Calculated properties

1. 4H-SiC, complex formed by a Be atom occupying a Si lattice site and a F atom occupying a C lattice site, ground-state structure at each charge state q: HSE06 (remark: not checked against measurements) change in formation energy at a hydrostatic volume change of -1.5% (charge +1, Fermi level at the valence band top) 32 meV, change in formation energy at a hydrostatic volume change of +1.5% (charge +1, Fermi level at the valence band top) -39 meV, change in formation energy at -2% biaxial strain in the (001) plane (charge +1, Fermi level at the valence band top) 95 meV, change in formation energy at +2% biaxial strain in the (001) plane (charge +1, Fermi level at the valence band top) -9 meV, change in formation energy at -1% strain under uniaxial stress along [100] in the most favourable orientation (charge +1, Fermi level at the valence band top) 43 meV, change in formation energy at +1% strain under uniaxial stress along [100] in the most favourable orientation (charge +1, Fermi level at the valence band top) 3 meV
2. amorphous oxide with a metal composition of In:Ga:Zn = 3:1:1, O atom (bonded to 3 In and 1 Zn; 3.15 Å from the defect) at an O vacancy holding one H (charge -1; as H on metal; the missing O was bonded to 3 In and 1 Zn; nearest metals In at 2.0 Å, Zn at 2.2 Å, In at 2.3 Å, In at 2.3 Å and Ga at 3.0 Å): HSE06 on r2SCAN geometries (remark: such values missed their lab check; a learned potential made the glass; it may ionize in a larger cell; metals trap two of the electrons, and in HSE06 such forms are almost never as stable as charge +1; includes a lasting rearrangement of the glass) quadrupole coupling C_Q of ¹⁷O 2.37 MHz
3. amorphous oxide with a metal composition of In:Ga:Zn = 5:1:6, O atom (bonded to 2 In and 1 Zn; 2.77 Å from the defect) at interstitial H (charge -1; as H on metal; nearest metals Zn at 1.6 Å, In at 2.0 Å, In at 3.3 Å, In at 3.3 Å and Zn at 3.4 Å): r2SCAN (remark: not checked against measurements; a learned potential made the glass; usually not the lowest form at this charge; without the cell's charged background, about 0.2 eV higher per unit of positive charge; with the core hole its sign may differ) initial-state O 1s binding-energy shift (relative to its element's mean in the defect-free film) -0.45 eV, initial-state O 1s binding-energy shift (relative to the same atom without the defect) -0.04 eV
4. AlN, complex formed by a Zr atom occupying an Al lattice site and a Zr atom occupying an Al lattice site, charge -2, atom: Zr with 5 N at 2.10 to 2.64 Å, part of the defect: r2SCAN ΔSCF (remark: such values missed their lab check, which had only other elements) initial-state part of the Zr 3d shift (relative to Zr on Al's site at charge +1) -3.99 eV
5. Ge (space group Fd3̄m), ordered substitutional alloy with Al occupying 1/16 of the Ge sites, cell formula Ge₁₅Al, SG F4̄3m, charge 0, shear plane (111), shear direction [112̄], other σ_ij = 0: HSE06 on r2SCAN geometries (remark: not checked against measurements; a rough estimate, from a coarse k-mesh; earlier instabilities weren't tested) ideal shear strength (estimated at r2SCAN's peak strain) 6.07 GPa
6. amorphous oxide with a metal composition of In:Ga:Zn = 4:1:1, O atom (bonded to 4 In; 2.79 Å from the defect) at an O vacancy (charge 0; the missing O was bonded to 4 In; nearest metals In at 1.6 Å, In at 1.9 Å, In at 2.0 Å, In at 2.7 Å and In at 3.6 Å): LAK on r2SCAN geometries (remark: such values missed their lab check; a learned potential made the glass) quadrupole coupling C_Q of ¹⁷O -2.67 MHz
7. (2×1) Si(100) with one hydrogen atom chemisorbed on each atom of the surface dimers, etch step (*Si)2(*SiH)Si• + PF5(g) → (*Si)2(*SiH)SiF + PF4(g) (the dangling bond taking F from PF5), computational cell spanning 1.18 nm² in the surface plane: HSE06-D3(BJ)//r2SCAN+rVV10 (remark: not checked against measurements) adsorption energy before reaction (negative if bound) -0.25 eV
8. gaseous BMe2(hfac), name: (hexafluoroacetylacetonato)dimethylborane: G0W0@ωB97X-D3(BJ)//ωB97X-D3(BJ) (remark: not checked against measurements) binding energy of occupied level 20 (counted from the highest, with levels of like energy grouped) 21.0 eV, binding energy of occupied level 21 (counted from the highest, with levels of like energy grouped) 21.8 eV, binding energy of occupied level 22 (counted from the highest, with levels of like energy grouped) 21.9 eV, binding energy of occupied level 23 (counted from the highest, with levels of like energy grouped) 22.7 eV, binding energy of occupied level 24 (counted from the highest, with levels of like energy grouped) 23.1 eV, binding energy of occupied level 25 (counted from the highest, with levels of like energy grouped) 24.4 eV
9. (0001)-oriented α-Al₂O₃ with a hydroxylated surface, 15.3 bridge-bonded OH per nm², reaction O-AlMe(OiPr)* + H2O2 → O-Al(OMe)(OiPr)* + H2O (oxidant's insertion; following O-H* + AlMe2(OiPr) → O-AlMe(OiPr)* + CH4; the grafted Al is bonded to one O and one OH of the surface), cell cross-section 1.37 nm² parallel to the surface: RPBE//r2SCAN+rVV10 (remark: not checked against measurements) activation barrier (from the adsorbed state) 0.58 eV, transition-state energy (relative to the separated reactants) 0.23 eV, reverse barrier (from the adsorbed products) 4.00 eV, overall barrier (largest rise from any state to a later one, desorption included) 0.58 eV
10. polar orthorhombic (Pca21) Hf0.5Zr0.5O2 with Ti on 12.5% of the cation sites, clamped to the polar phase's (111) plane at 0% biaxial strain, in its own lowest orientation, one quasi-random Hf14Zr14Ti4O64 cell: r2SCAN+rVV10 (remark: not checked against measurements) calculated band gap (counting any defect levels) 3.34 eV
11. gaseous GaCl3(OMe2), name: trichloro(dimethyl ether)gallium: G0W0@ωB97X-D3(BJ)//ωB97X-D3(BJ) (remark: not checked against measurements) binding energy of occupied level 14 (counted from the highest, with levels of like energy grouped) 22.9 eV, binding energy of occupied level 15 (counted from the highest, with levels of like energy grouped) 24.2 eV, binding energy of occupied level 16 (counted from the highest, with levels of like energy grouped) 24.6 eV, binding energy of occupied level 17 (counted from the highest, with levels of like energy grouped) 24.7 eV, binding energy of occupied level 18 (counted from the highest, with levels of like energy grouped) 24.9 eV, binding energy of occupied level 19 (counted from the highest, with levels of like energy grouped) 27.4 eV
12. Ni₃Si (space group Pm3̄m), Y atom occupying a Ni lattice site, chemical-potential range limited by precipitation of the pure elements or by vacancies forming spontaneously, without other compounds as competing phases: PBEsol on r2SCAN geometries (remark: not checked against measurements) solution energy (Ni-rich, Y from bulk Y) 2.34 eV, solution energy (Si-rich, Y from bulk Y) 1.63 eV
13. the gas-phase dissociative ionization e⁻ + HfF3(NMe2) → HfF3 + NMe2⁺ (rearranged) + 2 e⁻: PBE0-D3(BJ)//ωB97X-D3(BJ) (remark: not checked against measurements) thermochemical threshold energy at 0 K 9.86 eV
14. [Hf(C₂H₅O₂)(OH)(H₂O)₆]2+ (solvent: water), dodecahedral, singlet, ligand bound by 1 alcohol O, protonated at alcohol O; ligand, in any protonation state: ethylene glycol: B3LYP-D4/C-PCM with 12 explicit outer waters mean bond length from Hf to the ligand's alcohol O 2.047 Å, mean bond length from Hf to hydroxide 2.065 Å, mean bond length from Hf to water 2.310 Å, number of hydrogen bonds donated to the outer waters 10, number of hydrogen bonds accepted from the outer waters 3
15. gas-phase dissociative ionization e⁻ + MnCpF → MnCp⁺ + F + 2 e⁻: CCSD(T)//ωB97X-D3(BJ) (remark: not checked against measurements) thermochemical threshold energy at 0 K 12.28 eV
16. a regular Al-O bond near the interface of amorphous Al2O3 on monolayer MoS2, 2.1 Å into the amorphous Al2O3 from interface 1, total charge 0, reaction: Al-O + H2 → Al-H + H-O: RPBE + transition-state theory with a kT/h prefactor (remark: one path at one site in one model; may include a change elsewhere in the stack; the end differs between HSE06 and r2SCAN; not checked against measurements) log10 of the zero-point-corrected reverse rate per second (at 125 °C) 6.7, log10 of the zero-point-corrected reverse rate per second (at 400 °C) 9.5